Formula, Symmetry, Case, Theory, Remark, Result
Y2IrIn(110) surface, "P4/mmm, tetragonal", 12.1 Å film, BEEF-vdW, doubtful: it includes the strain energy of another functional's geometry, surface energy σ 1.04 J/m^2
TaMo4S6Se4, "Cm, monoclinic", "phosphorus at the selenium position (site 2 of 4), 1 in 8", r2SCAN+D3(BJ), -, N(E) within ~0.4 eV of EF 0.290 states/eV per atom
Y3Pd2(100) surface, "P4/mbm, tetragonal", 11.5 Å film, optB88-vdW, doubtful: it includes the strain energy of another functional's geometry, surface energy σ 1.33 J/m^2
Fe4CoAl(101) surface, "P4/mmm, tetragonal", 10.7 Å film, r2SCAN+rVV10, -, net spin moment 2.08 Bohr magnetons per atom
Ag5Cd, "C2/m, monoclinic", -, DFT (PBEsol), -, mean atomic volume 17.1 Å3/atom
yttrium zirconate (Y2Zr2O7), "C2/m, monoclinic", -, HSE06 hybrid DFT, -, calculated band-gap energy 6.02 eV
Pt4Ag, -, "(101) film, about 10 Å thick ({531} on the underlying cubic axes), with Ni for the outermost Pt", BEEF-vdW, -, net spin moment 0.23 Bohr magnetons per atom
Pb5MgTe3Se3, P4/mmm, -, HSE06 hybrid DFT, -, mean atomic volume 31.0 Å3/atom